Simulation summary

When the reaction H2* → 2 H* on Ru(0001) precovered with 0.6 cymene per nm² (1.59 nm² cell, cymene: p-cymene) is calculated with r2SCAN+rVV10//rev-vdW-DF2 (remark: the same calculation in rev-vdW-DF2 missed its lab check on clean surfaces' barriers; any barrier to entering the layer is left out; the top lies below the separated reactants or products), the saddle-point energy with respect to the gaseous reactant is -0.65 eV.
When N2H4(ads) → NH2NH(ads) + H(ads) on Mo(321) at a Cl precoverage of 7.2 nm⁻² (A = 1.11 nm²) is calculated with rev-vdW-DF2 (remark: this method missed its lab check on clean surfaces' barriers; any barrier to entering the layer is left out), the saddle-point energy with respect to the gaseous reactant is -1.15 eV.
We ran rev-vdW-DF2 on CH3OH* → CH3O* + H* on Ir(211) at a MeCp precoverage of 1.6 nm⁻² (A = 1.82 nm²) (remark: this method missed its lab check on clean surfaces' barriers; any barrier to entering the layer is left out) and found that its saddle-point energy with respect to the gaseous reactant is -0.35 eV.
We ran optB88-vdW//rev-vdW-DF2 on the reaction RhCl(PF3)2* → RhCl(PF3)* + PF3* on Rh(211) precovered with 7.3 CO per nm² (1.78 nm² cell) (remark: the same calculation in rev-vdW-DF2 missed its lab check on clean surfaces' barriers) and found that its saddle-point energy with respect to the gaseous reactant is -3.13 eV.